DFT results

Formula	Space group	Method	Refractive index at 589 nm (across c)	Refractive index at 589 nm (along c)
tetragonal CoLa2O4	I4/mmm	r²SCAN+U shifted to the HSE06 gap	2.23	2.28